DFT results

| formula | system | theory | remark | result |
|---|---|---|---|---|
| Ge(110), with one H on each top Ge atom | etch step (*Ge)(*GeH)2Ge• + C2F6(g) → (*Ge)(*GeH)2GeF + CF3(CF2)(g) (the dangling bond taking F from C2F6), 1.36 nm² cell | transition-state theory on r2SCAN+rVV10 | this method missed its lab check on barriers; semilocal DFT tends to lower or remove radicals' barriers | log10 of the elementary-step rate per free surface site in s⁻¹ from the gas at p = 1 Torr and T = 25 °C -16.0; log10 of the elementary-step rate per free surface site in s⁻¹ from the gas at p = 1 Torr and T = 250 °C -8.1; log10 of the elementary-step rate per free surface site in s⁻¹ from the gas at p = 1 Torr and T = 600 °C -3.7; log₁₀[k(25 °C)/s⁻¹] for reaction from the adsorbed complex -7.6; log₁₀[k(250 °C)/s⁻¹] for reaction from the adsorbed complex 1.2 |
| silanol-terminated SiO2(101) in the α-cristobalite structure, αOH = 4.9 OH/nm² (single silanols only) | reaction O-SiMe2Cl* + O3 → O-SiMeCl(OOOMe)* (oxidant's insertion; following O-H* + SiMe2Cl2 → O-SiMe2Cl* + HCl; the grafted Si is bonded to one O of the surface), in-plane supercell area 1.63 nm² | transition-state theory on ωB97M-V//r2SCAN+rVV10 | not checked against measurements; one determinant describes ozone poorly | common logarithm of the barrier-crossing frequency per free site, in s⁻¹, from the gas at 1 Torr and 100 °C -15.4; common logarithm of the barrier-crossing frequency per free site, in s⁻¹, from the gas at 1 Torr and 200 °C -11.9; common logarithm of the barrier-crossing frequency per free site, in s⁻¹, from the gas at 1 Torr and 300 °C -9.5; common logarithm of the barrier-crossing frequency per free site, in s⁻¹, from the gas at 1 Torr and 400 °C -7.9 |
| dimerized silicon (100)-(2×1) with one Si–H bond per dimer atom | reaction Si-H* + AlMe3 → Si-Me* + AlHMe2 (ligand's swap with surface hydrogen), A_cell = 1.18 nm² | transition-state theory on HSE06-D3(BJ)//r2SCAN+rVV10 with a ωB97M-V cluster correction | not checked against measurements | common logarithm of the reaction rate in s⁻¹ per open site under 1 Torr of reactant gas at 100 °C -8.2; common logarithm of the reaction rate in s⁻¹ per open site under 1 Torr of reactant gas at 200 °C -6.6; common logarithm of the reaction rate in s⁻¹ per open site under 1 Torr of reactant gas at 300 °C -5.5; common logarithm of the reaction rate in s⁻¹ per open site under 1 Torr of reactant gas at 400 °C -4.7; log10(kf/s⁻¹) at 100 °C starting from the adsorbed pre-reaction complex -2.6; log10(kf/s⁻¹) at 200 °C starting from the adsorbed pre-reaction complex 0.4 |